Computed values

lanthanum disilicate (space group P2$_{1}$)
functional: DFT-r2SCAN
static ε$_{r}$: 47

ordered Sr$_{2}$Zn$_{0.5}$Cd$_{0.5}$Sn$_{2}$OS$_{6}$ (space group P$\bar{4}$)
functional: DFT-PBEsol
static ε$_{r}$: 10

Sr$_{2}$ZrO$_{2}$S$_{2}$ (space group I4/mmm)
functional: DFT (LDA)
static ε$_{r}$: 31

Y$_{2}$ScAlO$_{6}$ (space group R$\bar{3}$), -1.6% axial strain in the [0001] direction
functional: DFT-PBEsol
static ε$_{r}$: 26

ordered Hg$_{0.25}$Zn$_{0.75}$S (space group P3m1), -2% (0001) biaxial strain
functional: DFT-PBEsol
remark: doubtful
static ε$_{r}$: 11

3C-silicon carbide, +1% (111) biaxial strain
functional: AM05
static ε$_{r}$: 10
experimental value: unstrained SiC (3C, F-43m): static permittivity 9.7 (298 K)

NaRb$_{2}$Ag$_{3}$BiSb (space group R3m)
functional: DFT-PBEsol
remark: doubtful
static ε$_{r}$: 15

LiTaSe$_{3}$ (space group R3c)
functional: DFT-PBEsol
remark: doubtful
static ε$_{r}$: 66

ordered Si$_{0.5}$Ge$_{0.5}$O$_{2}$ (space group Cmmm)
functional: DFT-PBEsol
static ε$_{r}$: 12

NaLuTe$_{2}$ (space group P6$_{3}$/mmc)
functional: DFT-PBEsol
static ε$_{r}$: 16

zirconium silicate (space group Cmmm)
functional: DFT-PBEsol
static ε$_{r}$: 28
experimental value: ZrSiO4 (zircon, I41/amd): static permittivity 12 (293 K)

Y2O2Te (space group I4/mmm)
functional: DFT-PBEsol
static ε$_{r}$: 22

KPN2 (space group Fd-3m)
functional: DFT-PBEsol
static ε$_{r}$: 16

ordered MgSn$_{0.5}$Si$_{0.5}$N$_{2}$ (space group I$\bar{4}$2m)
functional: DFT-PBEsol
static ε$_{r}$: 9

Ga2TaSbO8 (space group Cmmm)
functional: DFT-PBEsol
static ε$_{r}$: 25

Na$_{2}$H$_{4}$InO$_{4}$Cl (space group P4/nmm)
functional: DFT-PBEsol
static ε$_{r}$: 9

Ca$_{4}$PdO$_{6}$ (space group R$\bar{3}$c)
functional: DFT-PBEsol
static ε$_{r}$: 17

BaZn2O3 (space group Immm)
functional: DFT-PBEsol
static ε$_{r}$: 26

Mg$_{2}$ScSbO$_{6}$ (space group R3)
functional: DFT-PBEsol
static ε$_{r}$: 13

Cs$_{2}$HfO$_{3}$ (space group Cmce)
functional: DFT-PBEsol
static ε$_{r}$: 11

C$_{20}$H$_{28}$F$_{2}$O$_{4}$ (space group P2$_{1}$/c)
functional: r2SCAN+D3(BJ)
static ε$_{r}$: 3

TlYbSe$_{2}$ (space group P6$_{3}$/mmc)
functional: DFT-PBEsol
static ε$_{r}$: 23

α-quartz SiO2 (space group P3221)
functional: DFT-PBEsol
static ε$_{r}$: 5
experimental value: static permittivity 4.5 (quartz, approximate)

Sr2UMgO6 (space group Fm-3m)
functional: DFT-PBEsol
static ε$_{r}$: 83